Calculated properties

r²SCAN+U run on orthorhombic Sr2Pb2CuFeO6 (Pmc21) finished: ∂E_g/∂p = -68.1 meV/GPa, calculated band gap volume deformation potential = 5.19 eV, calculated direct band gap deformation potential ∂E_g,dir/∂ln V = 3.53 eV, volume dependence of the magnetic moment, ∂ln m/∂ln V = 0.14, incompressibility K = 76.2 GPa
r²SCAN+rVV10 run on NaAgCaCl4 (Imma) finished: first-neighbor distance r(Ag–Cl) = 2.54 Å, first-neighbor distance r(Ca–Cl) = 2.70 Å, first-neighbor distance r(Na–Cl) = 2.73 Å
DFT (r2SCAN) run on Au3Ga (Cmcm) finished: formation energy = -0.09 eV atom⁻¹
r²SCAN+rVV10 run on orthorhombic CsLuZnSe3 (Cmcm) finished: energy separation ΔE to the next valence band = 0.08 eV
DFT (r2SCAN) run on hexagonal LaMoGe3 (P63/mmc) finished: minimum Ge–Ge interatomic distance = 2.55 Å, first-neighbor distance r(Mo–Ge) = 2.60 Å, first-neighbor distance r(La–Ge) = 3.16 Å
r²SCAN+U run on rhombohedral CoSnF6 (R-3) finished: m_e* in the ab plane = 0.63 m0, electron effective mass along [001] = 0.58 m0
DFT (r2SCAN) run on tetragonal ScFePd4Ga2 (P4/mmm) finished: gallium 4s occupation number per atom = 1.2, band center ε_4s − E_F of occupied Ga states = -7.20 eV, gallium 4p occupation number per atom = 2.5, band center ε_4p − E_F of occupied Ga states = -3.46 eV
DFT (r2SCAN) run on Sc6PtAg5 (Immm) finished: Sc 3d contribution to N(E_F) in states per eV per Sc atom = 0.85, Pt 5d contribution to N(E_F) in states per eV per Pt atom = 0.13, Ag 4d contribution to N(E_F) in states per eV per Ag atom = 0.067